- Li$_{5}$MnI$_{8}$ in No. 65: r2SCAN+U+rVV10 net spin moment 0.29 μ_B/atom